Calculated properties

CsRb2OsBr8 (P-1) | r2SCAN+rVV10 | first-neighbor distance r(Os–Br): 2.47 angstrom | shortest Br–Br bond length: 3.28 angstrom | first-neighbor distance r(Rb–Br): 3.36 angstrom | first-neighbor distance r(Cs–Br): 3.57 angstrom
Tl3PbCe3Se8 (R-3m) | r2SCAN+rVV10 | first-neighbor distance r(Ce–Se): 2.88 angstrom | first-neighbor distance r(Pb–Se): 3.05 angstrom | first-neighbor distance r(Tl–Se): 3.27 angstrom
Tl₂MnV₂Se₆ (C2/m, no. 12) | r2SCAN+rVV10 | first-neighbor distance r(V–Se): 2.49 angstrom | first-neighbor distance r(Mn–Se): 2.51 angstrom | first-neighbor distance r(Tl–Se): 3.16 angstrom
ZnMnCl4 (P2/m) | r2SCAN+U+rVV10 | first-neighbor distance r(Zn–Cl): 2.46 angstrom | first-neighbor distance r(Mn–Cl): 2.53 angstrom
KRhSeS (R3m, no. 160) | r2SCAN | first-neighbor distance r(Rh–S): 2.45 angstrom | first-neighbor distance r(Rh–Se): 2.49 angstrom | first-neighbor distance r(K–S): 3.14 angstrom
NbSe₃ (niobium triselenide) (Cmcm, no. 63) | r2SCAN+rVV10 | shortest Se–Se bond length: 2.55 angstrom | first-neighbor distance r(Nb–Se): 2.65 angstrom
Mg₄Au₃Sn (R-3m, no. 166) | r2SCAN | first-neighbor distance r(Mg–Au): 2.75 angstrom | first-neighbor distance r(Mg–Sn): 2.95 angstrom
C20H42S2 (P-1) | r2SCAN+rVV10 | first-neighbor distance r(C–H): 1.09 angstrom | first-neighbor distance r(H–S): 1.35 angstrom
La₂MgAl₂ (P4/mbm, no. 127) | r2SCAN | shortest Al–Al bond length: 2.74 angstrom | first-neighbor distance r(Mg–Al): 3.03 angstrom | first-neighbor distance r(La–Al): 3.29 angstrom
LaY2Sn (P4/mmm) | r2SCAN | first-neighbor distance r(La–Y): 3.46 angstrom | first-neighbor distance r(Y–Sn): 3.46 angstrom
ZrHg₃ (Pm-3m, no. 221) | r2SCAN | first-neighbor distance r(Zr–Hg): 3.12 angstrom
TaCrB₄ (Immm, no. 71) | r2SCAN | shortest B–B bond length: 1.75 angstrom | first-neighbor distance r(Cr–B): 2.38 angstrom | first-neighbor distance r(Ta–B): 2.38 angstrom
TaVFe₄ (F-43m, no. 216) | r2SCAN | shortest Fe–Fe bond length: 2.39 angstrom | first-neighbor distance r(Ta–Fe): 2.80 angstrom | first-neighbor distance r(V–Fe): 2.80 angstrom
NiPt₅ (Cmmm, no. 65) | r2SCAN | first-neighbor distance r(Ni–Pt): 2.61 angstrom | shortest Pt–Pt bond length: 2.70 angstrom
CoIr₆Ga₅ (Immm, no. 71) | r2SCAN | first-neighbor distance r(Ir–Ga): 2.56 angstrom | first-neighbor distance r(Co–Ir): 2.62 angstrom
vacancy-ordered double perovskite cesium hexachlorotungstate(IV) | r2SCAN+U+rVV10 | first-neighbor distance r(W–Cl): 2.40 angstrom | first-neighbor distance r(Cs–Cl): 3.61 angstrom
Y₂Cu₃Zn₅ (P-4m2, no. 115) | r2SCAN | first-neighbor distance r(Cu–Zn): 2.39 angstrom | shortest Cu–Cu bond length: 2.44 angstrom | shortest Zn–Zn bond length: 2.52 angstrom | first-neighbor distance r(Y–Cu): 3.03 angstrom
ordered La₃SnTe₀.₅Se₁.₅ (C2/m, no. 12) | r2SCAN+rVV10 | first-neighbor distance r(La–Se): 3.08 angstrom | first-neighbor distance r(La–Sn): 3.15 angstrom | first-neighbor distance r(La–Te): 3.24 angstrom
Tl5PS4Br2 (Amm2) | r2SCAN+rVV10 | first-neighbor distance r(P–S): 2.05 angstrom | first-neighbor distance r(Tl–S): 3.06 angstrom | first-neighbor distance r(Tl–Br): 3.16 angstrom
TaNi₁₅Sb₄ (P4/mmm, no. 123) | r2SCAN | shortest Ni–Ni bond length: 2.55 angstrom | first-neighbor distance r(Ta–Ni): 2.55 angstrom | first-neighbor distance r(Ni–Sb): 2.60 angstrom
Ca₂MnPt₃Ga₄ (P-4m2, no. 115) | r2SCAN | first-neighbor distance r(Pt–Ga): 2.50 angstrom | first-neighbor distance r(Mn–Ga): 2.57 angstrom | first-neighbor distance r(Ca–Ga): 3.17 angstrom
HfZr₂Co₂Pd₂As₄ (Pm, no. 6) | r2SCAN | first-neighbor distance r(Co–As): 2.31 angstrom | first-neighbor distance r(Pd–As): 2.48 angstrom | first-neighbor distance r(Zr–As): 2.65 angstrom | first-neighbor distance r(Hf–As): 2.72 angstrom
PbCd₂UO₆ (R-3, no. 148) | r2SCAN | first-neighbor distance r(U–O): 2.09 angstrom | first-neighbor distance r(Cd–O): 2.20 angstrom | first-neighbor distance r(Pb–O): 2.52 angstrom
RbNpSnTe₃ (P2₁/m, no. 11) | r2SCAN+rVV10 | first-neighbor distance r(Sn–Te): 2.84 angstrom | first-neighbor distance r(Np–Te): 3.12 angstrom | first-neighbor distance r(Rb–Te): 3.62 angstrom
TiV₂Rh (F-43m, no. 216) | r2SCAN | first-neighbor distance r(Ti–Rh): 2.64 angstrom | first-neighbor distance r(Ti–V): 2.64 angstrom | shortest V–V bond length: 2.64 angstrom
Mg₅Ir₆Sn (Cmmm, no. 65) | r2SCAN | first-neighbor distance r(Mg–Ir): 2.67 angstrom | first-neighbor distance r(Ir–Sn): 2.70 angstrom
Sc₂MgFe (P4/mmm, no. 123) | r2SCAN | first-neighbor distance r(Sc–Fe): 2.75 angstrom | shortest Mg–Mg bond length: 3.23 angstrom
Y₃Mg₃PtCu₂ (P-62m, no. 189) | r2SCAN | first-neighbor distance r(Mg–Pt): 2.73 angstrom | first-neighbor distance r(Mg–Cu): 2.84 angstrom | first-neighbor distance r(Y–Pt): 3.00 angstrom
Tl2CaHfO6 (R3) | r2SCAN | first-neighbor distance r(Hf–O): 2.06 angstrom | first-neighbor distance r(Tl–O): 2.17 angstrom | first-neighbor distance r(Ca–O): 2.30 angstrom
SrLa₃NiCoO₈ (Pm, no. 6) | r2SCAN+U | first-neighbor distance r(Co–O): 1.86 angstrom | first-neighbor distance r(Ni–O): 1.96 angstrom | first-neighbor distance r(La–O): 2.32 angstrom | first-neighbor distance r(Sr–O): 2.48 angstrom
ThIr₃B₂ (P6/mmm, no. 191) | r2SCAN | first-neighbor distance r(Ir–B): 2.26 angstrom | first-neighbor distance r(Th–B): 3.16 angstrom
SiO₂ (silicon dioxide) (P2/c, no. 13) | r2SCAN | first-neighbor distance r(Si–O): 1.60 angstrom